Simulation summary

crystal; space group; system; theory; result
Sr2AuCu; P21/m; Hf substituting for Sr (next to 3 Au and 4 Cu), 1 in 16; PET-MAD-S 1.6 (machine-learned potential); substitution energy E_sub 1.66 eV
yttrium ruthenium iridium selenide (Y8RuIrSe6); #71; -; vdW-DF; N(E) within ~0.4 eV of EF 0.595 states/eV per atom
InGa6P7; P1; Ge substituting for P (site 4 of 4), 1 in 21; DFT (r2SCAN); "a-axis lattice constant 5.527 Å; lattice parameter b 6.772 Å; lattice parameter c 8.724 Å; ⟨dNN⟩ (dopant site, 4-fold coordination) 2.410 Å; relative change in volume per atom 0.626 %"
Fe3AlGe; -; (10-11) film, about 8 Å thick (on the ordered crystal's own axes), with In for the outermost Al; DFT-PBEsol; net magnetization 0.94 μB/atom